Within ωB97M-V//ωB97X-D3(BJ), the gas-phase dissociation GeMe(OH)2⁻ → GeMe(OH)⁻ + OH (remark: not checked against measurements) is found to have a D(0 K) of 4.32 eV. the IrH$_{2}$ + Cl⁺ dissociation channel of isolated IrH$_{2}$Cl⁺ was studied in ωB97M-V//ωB97X-D3(BJ) (remark: not checked against measurements), where its D(0 K) equals 7.29 eV. Within ωB97M-V//ωB97X-D3(BJ), the gas-phase dissociation FeCpCl(CO)2⁺ → FeCp(CO)2 + Cl⁺ (remark: not checked against measurements) is found to have a D(0 K) of 8.46 eV. Within ωB97M-V//ωB97X-D3(BJ), removal of one neutral OH fragment from the free WF$_{4}$(OH)⁻ ion to leave WF$_{4}$⁻ (remark: not checked against measurements; a ground state's spin is unsure) is found to have a D(0 K) of 3.80 eV. the H⁻ + MoO$_{2}$H dissociation channel of isolated MoO$_{2}$H$_{2}$⁻ was studied in ωB97M-V//ωB97X-D3(BJ) (remark: not checked against measurements), where its D(0 K) equals 4.67 eV. Within ωB97M-V//ωB97X-D3(BJ), the gas-phase dissociation SOF2⁺ → SF2 + O⁺ (remark: not checked against measurements) is found to have a D(0 K) of 7.11 eV. Within ωB97M-V//ωB97X-D3(BJ), the gas-phase dissociation IrF3Cl⁺ → IrF2Cl⁺ + F (remark: not checked against measurements; a ground state's spin is unsure) is found to have a D(0 K) of 2.43 eV. the gas-phase dissociation AlF3(OMe2)⁻ (in loosely held pieces) → AlF2(OMe2) + F⁻ was studied in ωB97M-V//ωB97X-D3(BJ) (remark: not checked against measurements; the ion is at best metastable; a dipole-bound anion wouldn't show in this basis), where its D(0 K) equals 3.43 eV. the gas-phase dissociation IrCp(NCMe)⁺ → Ir(NCMe)⁺ + Cp (NCMe: acetonitrile) was studied in ωB97M-V//ωB97X-D3(BJ) (remark: not checked against measurements), where its D(0 K) equals 4.59 eV. Within ωB97M-V//ωB97X-D3(BJ), the gas-phase dissociation Se(OEt)2⁺ → Se(OEt)⁺ + OEt (remark: not checked against measurements; a structure keeps a stray imaginary mode) is found to have a D(0 K) of 2.87 eV. Within ωB97M-V//ωB97X-D3(BJ), the gas-phase dissociation Mo(NtBu)2H⁻ → Mo(NtBu)H + NtBu⁻ (remark: not checked against measurements; the double hybrid and the other functionals disagree; a ground state's spin is unsure) is found to have a D(0 K) of 5.80 eV. the gas-phase dissociation BO⁻ → B⁻ + O was studied in ωB97M-V//ωB97X-D3(BJ) (remark: not checked against measurements), where its D(0 K) equals 10.60 eV. the gas-phase dissociation SnCl3(OSiMe3)⁻ → SnCl2(OSiMe3)⁻ + Cl was studied in ωB97M-V//ωB97X-D3(BJ) (remark: not checked against measurements), where its D(0 K) equals 1.96 eV. Within ωB97M-V//ωB97X-D3(BJ), the gas-phase dissociation SiH2(CO)⁻ → SiH(CO)⁻ + H (remark: not checked against measurements) is found to have a D(0 K) of 2.04 eV. the reaction GaCl(NH$_{3}$)⁺(g) → GaCl⁺(g) + NH$_{3}$(g) was studied in ωB97M-V//ωB97X-D3(BJ) (remark: not checked against measurements), where its D(0 K) equals 2.16 eV. the gas-phase dissociation Zr(NMe2)2(OH)2⁻ → Zr(NMe2)(OH)2 + NMe2⁻ was studied in ωB97M-V//ωB97X-D3(BJ) (remark: not checked against measurements; the ion is at best metastable), where its D(0 K) equals 2.70 eV. Within ωB97M-V//ωB97X-D3(BJ), the gas-phase reaction Ga(OAc)⁻ → Ga⁻ + OAc (remark: not checked against measurements; an atom's spin-orbit lowering may be too small; more diffuse functions might bind the anion more; the ion is at best metastable) is found to have a D(0 K) of 4.53 eV. Within ωB97M-V//ωB97X-D3(BJ), the gas-phase dissociation Ru(MeCp)(NH2)⁺ → Ru(MeCp)⁺ + NH2 (remark: not checked against measurements) is found to have a D(0 K) of 2.67 eV. the gas-phase dissociation BF3(NCMe)⁺ (in loosely held pieces) → BF2(NCMe)⁺ + F (NCMe: acetonitrile) was studied in ωB97M-V//ωB97X-D3(BJ) (remark: not checked against measurements), where its D(0 K) equals 0.34 eV. the gas-phase dissociation Hf(OEt)3⁻ → Hf(OEt)2⁻ + OEt was studied in ωB97M-V//ωB97X-D3(BJ) (remark: not checked against measurements; a structure keeps a stray imaginary mode), where its D(0 K) equals 4.94 eV. Within ωB97M-V//ωB97X-D3(BJ), the gas-phase dissociation TaCl(NH2)⁺ → TaCl + NH2⁺ (remark: not checked against measurements; a ground state's spin is unsure) is found to have a D(0 K) of 8.47 eV. Within ωB97M-V//ωB97X-D3(BJ), the gas-phase dissociation Ti(NCO)(OMe)3⁻ → Ti(NCO)(OMe)2⁻ + OCH3 (remark: not checked against measurements; a ground state's spin is unsure) is found to have a D(0 K) of 4.30 eV. Within ωB97M-V//ωB97X-D3(BJ), the gas-phase reaction BBr$_{2}$(SH)⁻ → BBr(SH)⁻ + Br (remark: not checked against measurements) is found to have a D(0 K) of 3.34 eV. the gas-phase reaction SnFCl$_{2}$⁻ → SnCl$_{2}$⁻ + F was studied in ωB97M-V//ωB97X-D3(BJ) (remark: not checked against measurements), where its D(0 K) equals 5.39 eV. Within ωB97M-V//ωB97X-D3(BJ), the gas-phase dissociation dmbd⁺ → CH3C(CH2)C(CH)CH3 + H⁺ (parent molecule: 2,3-dimethyl-1,3-butadiene) (remark: not checked against measurements) is found to have a D(0 K) of 9.84 eV. the gas-phase reaction GeCl(OH)$_{2}$⁻ → Ge(OH)$_{2}$⁻ + Cl was studied in ωB97M-V//ωB97X-D3(BJ) (remark: not checked against measurements), where its D(0 K) equals 4.88 eV. the gas-phase dissociation NEt⁺ (rearranged) → CH3CHN⁺ (rearranged) + H (parent molecule: ethylnitrene) was studied in ωB97M-V//ωB97X-D3(BJ) (remark: not checked against measurements), where its D(0 K) equals 0.81 eV. the gas-phase dissociation InH(NMe2)2⁻ → InH(NMe2)⁻ + NMe2 was studied in ωB97M-V//ωB97X-D3(BJ) (remark: not checked against measurements), where its D(0 K) equals 1.40 eV. the Cl⁻ + ZrCl$_{3}$ dissociation channel of isolated ZrCl$_{4}$⁻ was studied in ωB97M-V//ωB97X-D3(BJ) (remark: not checked against measurements), where its D(0 K) equals 2.96 eV. the gas-phase dissociation PHCl⁺ → PH⁺ + Cl was studied in ωB97M-V//ωB97X-D3(BJ) (remark: not checked against measurements), where its D(0 K) equals 4.41 eV. removal of one neutral oxygen atom from RuOF₂⁺ in vacuum to leave RuF₂⁺ was studied in ωB97M-V//ωB97X-D3(BJ) (remark: not checked against measurements; unsure, as CCSD(T) disagrees; a ground state's spin is unsure), where its D(0 K) equals 3.41 eV. Within ωB97M-V//ωB97X-D3(BJ), loss of PF$_{3}$⁺ from gaseous Co(CO)(NO)(PF$_{3}$)⁺ to leave neutral Co(CO)(NO) (remark: not checked against measurements; spin-contaminated) is found to have a D(0 K) of 5.22 eV.